Computed values

compound, space group, system, theory, remark, result, experiment
rutile SnO2, P42/mnm, at 8 GPa, LDA, -, mh* (harmonic average over directions) 1.345 m_e, -
rock-salt BaS, Fm-3m, "+1.5% biaxial strain in the (111) plane, other dimensions held", GLLB-SC, -, mh* (harmonic average over directions) 0.717 m_e, -
tetragonal Al₃P₂Sb, I-4m2, +0.8% biaxial strain in the (001) plane, GLLB-SC, doubtful, mh* (harmonic average over directions) 0.318 m_e, -
rhombohedral NaInO₂, R-3m, -, PBEsol, doubtful, mh* (harmonic average over directions) 1.442 m_e, -
w-BN, P63mc, -1.6% biaxial strain in the (11-20) plane, PBE+D2, -, mh* (harmonic average over directions) 0.699 m_e, -
trigonal InAlP₂, P3m1, on the lattice of GaAlP2, PBEsol, -, mh* (harmonic average over directions) 0.352 m_e, -
rock-salt CaO, Fm-3m, +1.6% uniaxial strain along [111], rev-vdW-DF2, -, mh* (harmonic average over directions) 0.841 m_e; elastic strain energy 2.130 meV atom⁻¹; axial stress under uniaxial loading (tensile positive) 3.072 GPa, -
zinc-blende ZnTe, -, at 1 GPa, GLLB-SC, -, mh* (harmonic average over directions) 0.215 m_e, "ZnTe (zinc blende, F-43m) at ambient pressure: hole mass = 0.6 m_e (single value)"
wurtzite AlN, P63mc, +3% uniaxial strain along [11-20], PBE+D3(BJ), -, mh* (harmonic average over directions) 0.657 m_e, -
rhombohedral Ca₂PI, R-3m, -1.6% biaxial strain in the (11-20) plane, mBJ, -, mh* (harmonic average over directions) 0.894 m_e, -
NaCl-type BaSe, -, at 1.5 GPa, WC, -, mh* (harmonic average over directions) 0.444 m_e, -
trigonal TiSiC₂, P3m1, -, PBEsol, -, mh* (harmonic average over directions) 0.335 m_e; isotropic shear modulus μ (Hill approximation) 77.91 GPa; aggregate Young's modulus Y (VRH) 204.2 GPa; elastic modulus C11 345.9 GPa; elastic modulus C12 131.1 GPa, -
tetragonal InAl₃P₂As₂, P-4m2, -, PBE+D3(BJ), -, mh* (harmonic average over directions) 0.263 m_e, -
AgBiS2, R-3m, -, GLLB-SC, -, mh* (harmonic average over directions) 0.293 m_e, -
tetragonal In₂AlP₂Sb, I-4m2, -, PBEsol, -, mh* (harmonic average over directions) 0.116 m_e; isotropic shear modulus μ (Hill approximation) 28.60 GPa; aggregate Young's modulus Y (VRH) 74.43 GPa; elastic modulus C11 111.8 GPa; elastic modulus C12 30.48 GPa, -
defect chalcopyrite ZnGa₂S₄, I-4, -, r2SCAN, -, mh* (harmonic average over directions) 0.472 m_e, -
hexagonal MgZnSe₂, P6₃mc, -, LDA+U, -, mh* (harmonic average over directions) 0.335 m_e, -
anti-CdCl2-type Cs₂O, R-3m, at 3 GPa, LDA, -, mh* (harmonic average over directions) 1.058 m_e, -
ceria (CeO2), Fm-3m, at 2.5 GPa, r2SCAN, -, mh* (harmonic average over directions) 1.376 m_e, -
ScGaAl2N4, P4mm, -, PBEsol, -, mh* (harmonic average over directions) 0.304 m_e; isotropic shear modulus μ (Hill approximation) 171.6 GPa; aggregate Young's modulus Y (VRH) 412.3 GPa; elastic modulus C11 486.8 GPa; elastic modulus C12 45.11 GPa, -
tetragonal TlYSe₂, I4/mcm, -, vdW-DF2, doubtful, mh* (harmonic average over directions) 0.673 m_e, -
RbLuTe2, R-3m, -, r2SCAN, -, mh* (harmonic average over directions) 0.323 m_e, -
cubic RbI, Pm-3m, on the lattice of CsI, r2SCAN, -, mh* (harmonic average over directions) 1.123 m_e, -
zinc-blende CdTe, F-43m, -, PBE+SOC, -, mh* (harmonic average over directions) 0.106 m_e, hole mass = 0.66 m_e (zincblende)
trigonal HfSiC₂, P3m1, -2.4% uniaxial strain along [1-100], PBEsol, doubtful, mh* (harmonic average over directions) 0.646 m_e, -
Sr4SeO3, Pm-3m, -, PBEsol, -, mh* (harmonic average over directions) 0.634 m_e; isotropic shear modulus μ (Hill approximation) 45.82 GPa; aggregate Young's modulus Y (VRH) 112.3 GPa; maximum phonon frequency at Γ (simulation cell) 288.7 cm^-1; Poisson's ratio (Hill) 0.226; longitudinal sound speed in the polycrystalline material 5.222 km/s, -
ScInN2, P-4m2, -, PBEsol, -, mh* (harmonic average over directions) 1.104 m_e; isotropic shear modulus μ (Hill approximation) 44.05 GPa; aggregate Young's modulus Y (VRH) 119.7 GPa; elastic modulus C11 232.6 GPa; elastic modulus C12 76.53 GPa, -
tetragonal AlB₂N₃, I-4m2, -, PBEsol+D3(BJ), doubtful, mh* (harmonic average over directions) 0.797 m_e, -
cristobalite-type BPO4, I-4, at 1.5 GPa, mBJ, doubtful, mh* (harmonic average over directions) 5.138 m_e, -
cubic CaF₂, Fm-3m, -1% biaxial strain in the (001) plane, PBE, -, mh* (harmonic average over directions) 1.997 m_e; elastic strain energy 1.568 meV atom⁻¹; average in-plane stress (σxx + σyy)/2 (tensile > 0) -1.789 GPa, -
rock-salt CaS, Fm-3m, +2% uniaxial strain along [001], PBE+D4, -, mh* (harmonic average over directions) 0.499 m_e; elastic strain energy 3.277 meV atom⁻¹; axial stress under uniaxial loading (tensile positive) 2.321 GPa, -
KYTe2, R-3m, -, LDA (VWN), -, mh* (harmonic average over directions) 0.311 m_e, -